Simulation summary

Task: estimate the r²SCAN result for a film, in (001) orientation, of Pb₂O₃ (thickness of about 9 Å, with substitution of the outermost Pb by Si).
Answer: EA 5.51 eV

Q: What does GGA-PBEsol give for the (110) surface of Sr2V2O7 (C2/m) (5.9 Å film)?
A: The EA is 2.94 eV.

Q: What does N12 give for a neutral Se-on-S antisite (SeS) (site 4 of 5) in a sheet of ordered Sn₀.₈Ge₀.₂SSe (simulation box of 30 atoms) (remark: doubtful)?
A: The EA is 5.37 eV.

Q: What does HSE give for RbLi₂F₃ (100) (#71) (7.7 Å thick layer)?
A: The EA is 0.77 eV.

Q: What does r²SCAN+rVV10 give for a sheet of Mo3S2Se4 (remark: doubtful)?
A: The EA is 3.90 eV.

Task: estimate the r²SCAN+D3(BJ) result for the (100) surface of HgZn4STe4 (Imm2) (8.5 Å film).
Answer: EA 3.66 eV

Task: estimate the r²SCAN result for ordered AgIn₀.₅Ga₀.₅Te₂ (100) (#121) (15.7 Å thick layer).
Answer: EA 4.09 eV

Q: What does r²SCAN give for tetragonal CaCl₂ (101) (6.9 Å thick layer)?
A: The EA is 1.87 eV.

Q: What does rVV10 give for a 2D sheet of PdSe₆I₂ (#2) (3-layer-thick film)?
A: The EA is 4.93 eV.

Q: What does r²SCAN+D3(BJ)-ATM+SOC give for the (100) surface of InGa2P3 (C2) (5.9 Å film)?
A: The EA is 4.60 eV.

Q: What does GGA-PBEsol give for Br incorporated on the I sublattice (BrI) in a sheet of NbO₂I (25% Br substitution) (remark: doubtful)?
A: The EA is 5.13 eV.

Task: estimate the HSE result for S incorporated on the Se sublattice (SSe) (next to 2 Hf and 1 Te) in a sheet of HfTeSe₄ (sublattice concentration 1/24).
Answer: EA 4.51 eV